Formula  Space group  System  Method  Remark  Result
gas-phase reaction Co(tmeda)Cl2 → Co(tmeda)Cl + Cl  -  tmeda: tetramethylethylenediamine  ωB97M-V//PBE0-D3(BJ)  not checked against measurements  ΔH_rxn at 298 K 418.0 kJ mol⁻¹
alpha-quartz SiO2  P3221  Sn on Si's site next to a vacancy of O, net spin 0 μB at charge 0 and 1 μB at charge -1  r2SCAN meta-GGA  -  mass-weighted structural difference ΔQ = (Σ mi ΔR_i²)^½ between charge states 0 and -1 5.71 amu^½ Å; maximum ionic displacement between the 0 and -1 charge states 0.54 Å